Computed values

Within HSE, Ga$_3$Y$_6$Zn$_2$Si (space group I4mm) (constrained to the Mg$_2$Y$_6$Ga$_3$Si lattice) is found to have a calculated band gap of 0.00 eV.